Computed values

Calculations on Rb3Na2I5 (Immm) with AK13 yield a calculated band gap of 7.32 eV.
Calculations on Tl2MnSnSe4 (I-42m) (on the lattice of Tl2MnSnTe4) with r2SCAN+rVV10 yield a net magnetic moment μ of 0.00 μB per atom.
Calculations on In$_2$AgCa (R3m) with DFT (PBEsol) yield an elastic Debye temperature θ$_D$ of 200.7 K.
Calculations on AsSeCl (C2/m) with DFT-LDA yield a m$_h$* (harmonic average over directions) of 0.649 mₑ, a Voigt–Reuss–Hill shear modulus of 13.07 GPa, a Hill Young's modulus E$_H$ of 34.21 GPa and a ν$_H$ of 0.308.
With DFT (PBEsol), we obtain for PbSn$_2$Si (P$\bar{6}$m2) (-3% axial strain in the [0001] direction) an elastic strain energy of 6.802 meV per atom and an applied uniaxial stress (σ > 0 for tension) of -2.361 GPa.
Calculations on VAg$_3$Te$_4$ (P$\bar{4}$3m) with r2SCAN meta-GGA (remark: without LO-TO splitting) yield a highest phonon wavenumber at q = 0 (without LO–TO splitting) of 259 1/cm.
With r2SCAN meta-GGA, we obtain for Hg$_3$SnMg$_2$Se$_3$Te$_3$ (Cm) (fixed Mg$_2$ZnHg$_3$Se$_3$Te$_3$ cell) (remark: without LO-TO splitting) a highest phonon wavenumber at q = 0 (without LO–TO splitting) of 309 1/cm.
With DFT (PBEsol), we obtain for half-Heusler BiMgCu a calculated band gap of 0.00 eV.